Crystal  Symmetry  System  Theory  Remark  Result
monoclinic zirconia  -  Ti substituting for Zr, net magnetization 0 μB (q = 0), 1 μB (q = -1)  DD-r2SCAN  the host also self-traps holes; such values missed their lab check  emission bandwidth at 0 K for hole capture by a center of charge -1 0.57 eV
4H-silicon carbide  -  defect pair of B substituting for C and As substituting for Si, on the quasi-cubic site of C and the quasi-cubic site of Si, net spin 1 μB at charge +1 and 0 μB at charge 0  DD-r2SCAN  such values missed their lab check  photoluminescence linewidth at 0 K for recombination of a conduction-band electron with the defect in charge state +1 0.42 eV
anatase TiO2  I41/amd  vanadium (V, which isn't a vacancy) on Ti's site, net spin 0 μB at charge +1 and 1 μB at charge 0  HSE06 hybrid DFT  the host also self-traps holes; such values missed their lab check  emission bandwidth at 0 K for hole capture by a center of charge 0 0.48 eV
HfZrO4  Pc  Al on Zr's site, net spin 1 μB at charge 0 and 0 μB at charge -1  DD-r2SCAN  the same atoms are lower as another defect; such values missed their lab check  photoluminescence linewidth at 0 K for recombination of a conduction-band electron with the defect in charge state 0 0.58 eV
orthorhombic hafnium oxide  Pca21  C substituting for O, on O bonded to 4 Hf at 2.18 Å on average, magnetization 1 μB per cell at charge +5 and 0 μB per cell at charge +4  r2SCAN meta-GGA  it has rearranged away from the named sites; one charge is never the lowest (negative U); an unsure charge correction; a lower structure may be missing; such values missed their lab check  photoluminescence linewidth at 0 K for recombination of a conduction-band electron with the defect in charge state +5 0.62 eV
alpha-alumina  -  Co substituting for Al, net magnetization 3 μB (q = -1), 2 μB (q = -2)  r2SCAN meta-GGA  such values missed their lab check  emission bandwidth at 0 K for hole capture by a center of charge -2 0.72 eV
β-Si3N4  P63/m  O on N's site next to a vacancy of N, on the N site with 3 Si neighbours at a mean 1.73 Å and the N site with 3 Si neighbours at a mean 1.74 Å, net spin 0 μB at charge -2 and 1 μB at charge -3  HISS  such values missed their lab check  emission bandwidth at 0 K for hole capture by a center of charge -3 0.60 eV
c-silicon  -  defect pair of a substitutional S atom and a substitutional Ge atom, net magnetization 0 μB (q = +2), 1 μB (q = +1)  DD-r2SCAN  such values missed their lab check  photoluminescence linewidth at 0 K for recombination of a conduction-band electron with the defect in charge state +2 0.04 eV; emission bandwidth at 0 K for hole capture by a center of charge +1 0.12 eV